DFT results

| formula | symmetry | functional | remark | result |
|---|---|---|---|---|
| monoclinic Cd₂HgTe₃ | Cc | r²SCAN+rVV10 | - | lattice thermal conductivity along a at 300 K by the Boltzmann equation in r2SCAN 0.93 W/(m K); lattice thermal conductivity along b at 300 K by the Boltzmann equation in r2SCAN 0.80 W/(m K); lattice thermal conductivity along c at 300 K by the Boltzmann equation in r2SCAN 0.91 W/(m K); free path beyond which half of the heat is carried at 300 K by the Boltzmann equation in r2SCAN 45.7 nm; mean lattice thermal conductivity with one isotope of each element at 300 K by the Boltzmann equation in r2SCAN 0.89 W/(m K); share of the heat-carrying phonons' scattering that is by four-phonon collisions at 300 K by the Boltzmann equation in r2SCAN 32.6 % |
| hexagonal GaTmO₃ | P6₃cm | r2SCAN | - | lattice thermal conductivity along a at 300 K by the Boltzmann equation in r2SCAN 14.42 W/(m K); lattice thermal conductivity along b at 300 K by the Boltzmann equation in r2SCAN 14.42 W/(m K); lattice thermal conductivity along c at 300 K by the Boltzmann equation in r2SCAN 17.66 W/(m K); free path beyond which half of the heat is carried at 300 K by the Boltzmann equation in r2SCAN 144.3 nm; mean lattice thermal conductivity with one isotope of each element at 300 K by the Boltzmann equation in r2SCAN 15.61 W/(m K); share of the heat-carrying phonons' scattering that is by four-phonon collisions at 300 K by the Boltzmann equation in r2SCAN 4.0 % |
| RhSbTe | P213 | r2SCAN | - | lattice thermal conductivity along a at 300 K by the Boltzmann equation in r2SCAN 16.22 W/(m K); lattice thermal conductivity along b at 300 K by the Boltzmann equation in r2SCAN 16.22 W/(m K); lattice thermal conductivity along c at 300 K by the Boltzmann equation in r2SCAN 16.22 W/(m K); free path beyond which half of the heat is carried at 300 K by the Boltzmann equation in r2SCAN 71.7 nm; mean lattice thermal conductivity with one isotope of each element at 300 K by the Boltzmann equation in r2SCAN 17.08 W/(m K); share of the heat-carrying phonons' scattering that is by four-phonon collisions at 300 K by the Boltzmann equation in r2SCAN 5.5 % |
| LiGe3SbTe5 | R3m | r²SCAN+rVV10 | - | lattice thermal conductivity along a at 300 K by the Boltzmann equation in r2SCAN 1.25 W/(m K); lattice thermal conductivity along b at 300 K by the Boltzmann equation in r2SCAN 1.25 W/(m K); lattice thermal conductivity along c at 300 K by the Boltzmann equation in r2SCAN 0.48 W/(m K); free path beyond which half of the heat is carried at 300 K by the Boltzmann equation in r2SCAN 6.7 nm; mean lattice thermal conductivity with one isotope of each element at 300 K by the Boltzmann equation in r2SCAN 1.00 W/(m K); share of the heat-carrying phonons' scattering that is by four-phonon collisions at 300 K by the Boltzmann equation in r2SCAN 15.0 % |
| Na3Si3N5 | P-1 | r2SCAN | - | lattice thermal conductivity along a at 300 K by the Boltzmann equation in r2SCAN 8.02 W/(m K); lattice thermal conductivity along b at 300 K by the Boltzmann equation in r2SCAN 6.57 W/(m K); lattice thermal conductivity along c at 300 K by the Boltzmann equation in r2SCAN 8.31 W/(m K); free path beyond which half of the heat is carried at 300 K by the Boltzmann equation in r2SCAN 68.2 nm; mean lattice thermal conductivity with one isotope of each element at 300 K by the Boltzmann equation in r2SCAN 7.42 W/(m K); share of the heat-carrying phonons' scattering that is by four-phonon collisions at 300 K by the Boltzmann equation in r2SCAN 8.8 % |
| Hf3PdC | Cmcm | r2SCAN | without scattering by electrons; metallic, and in good metals electrons carry most of the heat; the lattice part leaves out scattering by electrons, so may be too high | lattice thermal conductivity along a at 300 K by the Boltzmann equation in r2SCAN 10.27 W/(m K); lattice thermal conductivity along b at 300 K by the Boltzmann equation in r2SCAN 4.72 W/(m K); lattice thermal conductivity along c at 300 K by the Boltzmann equation in r2SCAN 7.83 W/(m K); mean lattice thermal conductivity with one isotope of each element at 300 K by the Boltzmann equation in r2SCAN 7.88 W/(m K); lattice thermal conductivity in its best direction at 300 K by the Boltzmann equation in r2SCAN 10.27 W/(m K) |
| cubic K₃SbTe₃ | P2₁3 | r2SCAN | - | lattice thermal conductivity along a at 300 K by the Boltzmann equation in r2SCAN 0.24 W/(m K); lattice thermal conductivity along b at 300 K by the Boltzmann equation in r2SCAN 0.24 W/(m K); lattice thermal conductivity along c at 300 K by the Boltzmann equation in r2SCAN 0.24 W/(m K); free path beyond which half of the heat is carried at 300 K by the Boltzmann equation in r2SCAN 12.8 nm; mean lattice thermal conductivity with one isotope of each element at 300 K by the Boltzmann equation in r2SCAN 0.24 W/(m K); share of the heat-carrying phonons' scattering that is by four-phonon collisions at 300 K by the Boltzmann equation in r2SCAN 14.1 % |
| trigonal CeSiBO₅ | P3₁ | r2SCAN | without scattering by spins | lattice thermal conductivity along a at 300 K by the Boltzmann equation in r2SCAN 3.54 W/(m K); lattice thermal conductivity along b at 300 K by the Boltzmann equation in r2SCAN 3.54 W/(m K); lattice thermal conductivity along c at 300 K by the Boltzmann equation in r2SCAN 6.11 W/(m K); mean lattice thermal conductivity with one isotope of each element at 300 K by the Boltzmann equation in r2SCAN 4.42 W/(m K); lattice thermal conductivity in its best direction at 300 K by the Boltzmann equation in r2SCAN 6.11 W/(m K) |
| hexagonal SnCs₂Ge₃O₉ | P6₃/m | r2SCAN | - | lattice thermal conductivity along a at 300 K by the Boltzmann equation in r2SCAN 1.65 W/(m K); lattice thermal conductivity along b at 300 K by the Boltzmann equation in r2SCAN 1.65 W/(m K); lattice thermal conductivity along c at 300 K by the Boltzmann equation in r2SCAN 2.36 W/(m K); free path beyond which half of the heat is carried at 300 K by the Boltzmann equation in r2SCAN 26.2 nm; mean lattice thermal conductivity with one isotope of each element at 300 K by the Boltzmann equation in r2SCAN 1.90 W/(m K); share of the heat-carrying phonons' scattering that is by four-phonon collisions at 300 K by the Boltzmann equation in r2SCAN 18.0 % |
| monoclinic HgAgS | C2/m | r2SCAN | - | lattice thermal conductivity along a at 300 K by the Boltzmann equation in r2SCAN 0.78 W/(m K); lattice thermal conductivity along b at 300 K by the Boltzmann equation in r2SCAN 0.55 W/(m K); lattice thermal conductivity along c at 300 K by the Boltzmann equation in r2SCAN 1.11 W/(m K); free path beyond which half of the heat is carried at 300 K by the Boltzmann equation in r2SCAN 5.3 nm; mean lattice thermal conductivity with one isotope of each element at 300 K by the Boltzmann equation in r2SCAN 0.74 W/(m K); share of the heat-carrying phonons' scattering that is by four-phonon collisions at 300 K by the Boltzmann equation in r2SCAN 28.0 % |
| tetragonal Cs₃TaO₈ | I4̄2m | r2SCAN | - | lattice thermal conductivity along a at 300 K by the Boltzmann equation in r2SCAN 0.72 W/(m K); lattice thermal conductivity along b at 300 K by the Boltzmann equation in r2SCAN 0.72 W/(m K); lattice thermal conductivity along c at 300 K by the Boltzmann equation in r2SCAN 0.73 W/(m K); free path beyond which half of the heat is carried at 300 K by the Boltzmann equation in r2SCAN 6.5 nm; mean lattice thermal conductivity with one isotope of each element at 300 K by the Boltzmann equation in r2SCAN 0.72 W/(m K); share of the heat-carrying phonons' scattering that is by four-phonon collisions at 300 K by the Boltzmann equation in r2SCAN 20.1 % |
| Ge4Te3Se | R3m | r²SCAN+rVV10 | - | lattice thermal conductivity along a at 300 K by the Boltzmann equation in r2SCAN 2.52 W/(m K); lattice thermal conductivity along b at 300 K by the Boltzmann equation in r2SCAN 2.52 W/(m K); lattice thermal conductivity along c at 300 K by the Boltzmann equation in r2SCAN 1.97 W/(m K); free path beyond which half of the heat is carried at 300 K by the Boltzmann equation in r2SCAN 8.8 nm; mean lattice thermal conductivity with one isotope of each element at 300 K by the Boltzmann equation in r2SCAN 2.38 W/(m K); share of the heat-carrying phonons' scattering that is by four-phonon collisions at 300 K by the Boltzmann equation in r2SCAN 11.0 % |
| orthorhombic GaY₃O₆ | Cmc2₁ | r2SCAN | - | lattice thermal conductivity along a at 300 K by the Boltzmann equation in r2SCAN 5.59 W/(m K); lattice thermal conductivity along b at 300 K by the Boltzmann equation in r2SCAN 4.37 W/(m K); lattice thermal conductivity along c at 300 K by the Boltzmann equation in r2SCAN 7.23 W/(m K); free path beyond which half of the heat is carried at 300 K by the Boltzmann equation in r2SCAN 50.9 nm; mean lattice thermal conductivity with one isotope of each element at 300 K by the Boltzmann equation in r2SCAN 5.74 W/(m K); share of the heat-carrying phonons' scattering that is by four-phonon collisions at 300 K by the Boltzmann equation in r2SCAN 4.5 % |
| trigonal Sr₂BaO₃ | P3̄m1 | r2SCAN | - | lattice thermal conductivity along a at 300 K by the Boltzmann equation in r2SCAN 4.23 W/(m K); lattice thermal conductivity along b at 300 K by the Boltzmann equation in r2SCAN 4.23 W/(m K); lattice thermal conductivity along c at 300 K by the Boltzmann equation in r2SCAN 4.15 W/(m K); free path beyond which half of the heat is carried at 300 K by the Boltzmann equation in r2SCAN 19.2 nm; mean lattice thermal conductivity with one isotope of each element at 300 K by the Boltzmann equation in r2SCAN 4.22 W/(m K); share of the heat-carrying phonons' scattering that is by four-phonon collisions at 300 K by the Boltzmann equation in r2SCAN 10.5 % |
| beta-NaFeO2-type CdGeN₂ | - | r2SCAN | - | lattice thermal conductivity along a at 300 K by the Boltzmann equation in r2SCAN 23.31 W/(m K); lattice thermal conductivity along b at 300 K by the Boltzmann equation in r2SCAN 27.22 W/(m K); lattice thermal conductivity along c at 300 K by the Boltzmann equation in r2SCAN 27.40 W/(m K); free path beyond which half of the heat is carried at 300 K by the Boltzmann equation in r2SCAN 489.0 nm; mean lattice thermal conductivity with one isotope of each element at 300 K by the Boltzmann equation in r2SCAN 26.85 W/(m K); share of the heat-carrying phonons' scattering that is by four-phonon collisions at 300 K by the Boltzmann equation in r2SCAN 4.0 % |
| stannite ZnCu₂SiTe₄ | - | r2SCAN | - | lattice thermal conductivity along a at 300 K by the Boltzmann equation in r2SCAN 9.29 W/(m K); lattice thermal conductivity along b at 300 K by the Boltzmann equation in r2SCAN 9.29 W/(m K); lattice thermal conductivity along c at 300 K by the Boltzmann equation in r2SCAN 7.32 W/(m K); free path beyond which half of the heat is carried at 300 K by the Boltzmann equation in r2SCAN 145.7 nm; mean lattice thermal conductivity with one isotope of each element at 300 K by the Boltzmann equation in r2SCAN 8.86 W/(m K); share of the heat-carrying phonons' scattering that is by four-phonon collisions at 300 K by the Boltzmann equation in r2SCAN 15.2 % |
| Li2PtO2 | Immm | r2SCAN | - | lattice thermal conductivity along a at 300 K by the Boltzmann equation in r2SCAN 26.59 W/(m K); lattice thermal conductivity along b at 300 K by the Boltzmann equation in r2SCAN 7.31 W/(m K); lattice thermal conductivity along c at 300 K by the Boltzmann equation in r2SCAN 9.18 W/(m K); free path beyond which half of the heat is carried at 300 K by the Boltzmann equation in r2SCAN 28.4 nm; mean lattice thermal conductivity with one isotope of each element at 300 K by the Boltzmann equation in r2SCAN 14.48 W/(m K); share of the heat-carrying phonons' scattering that is by four-phonon collisions at 300 K by the Boltzmann equation in r2SCAN 12.8 % |
| tetragonal CdBeSi₂As₄ | I4̄ | r2SCAN | - | lattice thermal conductivity along a at 300 K by the Boltzmann equation in r2SCAN 17.90 W/(m K); lattice thermal conductivity along b at 300 K by the Boltzmann equation in r2SCAN 17.90 W/(m K); lattice thermal conductivity along c at 300 K by the Boltzmann equation in r2SCAN 14.43 W/(m K); free path beyond which half of the heat is carried at 300 K by the Boltzmann equation in r2SCAN 295.3 nm; mean lattice thermal conductivity with one isotope of each element at 300 K by the Boltzmann equation in r2SCAN 17.17 W/(m K); share of the heat-carrying phonons' scattering that is by four-phonon collisions at 300 K by the Boltzmann equation in r2SCAN 8.8 % |
| stannite CdCu₂SiTe₄ | I4̄2m | r²SCAN+rVV10 | - | lattice thermal conductivity along a at 300 K by the Boltzmann equation in r2SCAN 5.43 W/(m K); lattice thermal conductivity along b at 300 K by the Boltzmann equation in r2SCAN 5.43 W/(m K); lattice thermal conductivity along c at 300 K by the Boltzmann equation in r2SCAN 4.28 W/(m K); free path beyond which half of the heat is carried at 300 K by the Boltzmann equation in r2SCAN 121.6 nm; mean lattice thermal conductivity with one isotope of each element at 300 K by the Boltzmann equation in r2SCAN 5.12 W/(m K); share of the heat-carrying phonons' scattering that is by four-phonon collisions at 300 K by the Boltzmann equation in r2SCAN 17.0 % |
| TbSF | P4/nmm | r2SCAN | - | lattice thermal conductivity along a at 300 K by the Boltzmann equation in r2SCAN 5.65 W/(m K); lattice thermal conductivity along b at 300 K by the Boltzmann equation in r2SCAN 5.65 W/(m K); lattice thermal conductivity along c at 300 K by the Boltzmann equation in r2SCAN 4.57 W/(m K); free path beyond which half of the heat is carried at 300 K by the Boltzmann equation in r2SCAN 23.2 nm; mean lattice thermal conductivity with one isotope of each element at 300 K by the Boltzmann equation in r2SCAN 5.30 W/(m K); share of the heat-carrying phonons' scattering that is by four-phonon collisions at 300 K by the Boltzmann equation in r2SCAN 5.6 % |
| TmAgTe2 | P-421m | r2SCAN | - | lattice thermal conductivity along a at 300 K by the Boltzmann equation in r2SCAN 1.12 W/(m K); lattice thermal conductivity along b at 300 K by the Boltzmann equation in r2SCAN 1.12 W/(m K); lattice thermal conductivity along c at 300 K by the Boltzmann equation in r2SCAN 1.11 W/(m K); free path beyond which half of the heat is carried at 300 K by the Boltzmann equation in r2SCAN 33.6 nm; mean lattice thermal conductivity with one isotope of each element at 300 K by the Boltzmann equation in r2SCAN 1.12 W/(m K); share of the heat-carrying phonons' scattering that is by four-phonon collisions at 300 K by the Boltzmann equation in r2SCAN 13.0 % |
| rhombohedral Sb₂Te₂S | R3̄m | r²SCAN+D4 | - | lattice thermal conductivity along a at 300 K by the Boltzmann equation in r2SCAN 1.87 W/(m K); lattice thermal conductivity along b at 300 K by the Boltzmann equation in r2SCAN 1.87 W/(m K); lattice thermal conductivity along c at 300 K by the Boltzmann equation in r2SCAN 0.53 W/(m K); share of the heat-carrying phonons' scattering that is by four-phonon collisions at 300 K by the Boltzmann equation in r2SCAN 15.0 %; free path beyond which half of the heat is carried at 300 K by the Boltzmann equation in r2SCAN 19.7 nm; mean lattice thermal conductivity with one isotope of each element at 300 K by the Boltzmann equation in r2SCAN 1.43 W/(m K) |
| Li2ZnSnS4 | Pc | r2SCAN | - | lattice thermal conductivity along a at 300 K by the Boltzmann equation in r2SCAN 8.81 W/(m K); lattice thermal conductivity along b at 300 K by the Boltzmann equation in r2SCAN 7.70 W/(m K); lattice thermal conductivity along c at 300 K by the Boltzmann equation in r2SCAN 7.84 W/(m K); free path beyond which half of the heat is carried at 300 K by the Boltzmann equation in r2SCAN 115.7 nm; mean lattice thermal conductivity with one isotope of each element at 300 K by the Boltzmann equation in r2SCAN 8.06 W/(m K); share of the heat-carrying phonons' scattering that is by four-phonon collisions in r2SCAN at 300 K 10.9 % |
| trigonal Ta₂Sr₄O₉ | P3̄c1 | r2SCAN | - | lattice thermal conductivity along a at 300 K by the Boltzmann equation in r2SCAN 1.69 W/(m K); lattice thermal conductivity along b at 300 K by the Boltzmann equation in r2SCAN 1.69 W/(m K); lattice thermal conductivity along c at 300 K by the Boltzmann equation in r2SCAN 2.07 W/(m K); free path beyond which half of the heat is carried at 300 K by the Boltzmann equation in r2SCAN 10.2 nm; mean lattice thermal conductivity with one isotope of each element at 300 K by the Boltzmann equation in r2SCAN 1.83 W/(m K); share of the heat-carrying phonons' scattering that is by four-phonon collisions at 300 K by the Boltzmann equation in r2SCAN 6.3 % |